{"formula": "Zn6Sb3BrCl2", "sg": "P31m", "xc": "HSE03", "calculated energy gap [eV]": 0.00}
{"formula": "Ga8Se5S3", "sg": "P3m1", "xc": "PBE+D3(BJ)", "remark": "doubtful", "density [g/cc]": 4.682, "c [Å]": 31.29}
{"formula": "Ge5Si9", "sg": "C2", "case": "under biaxial strain of -0.8% in the (001) plane", "xc": "PBE", "volume [Å³ per atom]": 21.4}
{"formula": "germanium oxide (GeO2)", "sg": "C2/c", "case": "under biaxial strain of -0.5% in the (001) plane", "xc": "PBEsol+D3(BJ)", "me* [m0]": 0.54}
{"formula": "MnFe2Pd3", "sg": "P2/m", "xc": "PET-OMat-S (machine-learned potential)", "remark": "without LO-TO splitting", "ω_max(Γ) [cm-1]": 234}
{"formula": "Pb2HfSnO6", "sg": "I4mm", "xc": "PBEsol", "volume [Å³ per atom]": 13.9}
{"formula": "TiVO4", "sg": "I-4m2", "case": "under biaxial strain of +2.4% in the (110) plane", "xc": "PET-OMat-S (machine-learned potential)", "volume [Å³ per atom]": 11.9}
{"formula": "SnGeSi8", "sg": "R3m", "xc": "GFN1-xTB (tight binding)", "G_VRH [GPa]": 37.52, "isotropic Young's modulus in the Voigt–Reuss–Hill (VRH) scheme [GPa]": 97.01, "stiffness matrix element C11 [GPa]": 131.1, "stiffness matrix element C12 [GPa]": 52.24, "stiffness matrix element C13 [GPa]": 46.06, "stiffness matrix element C33 [GPa]": 152.5}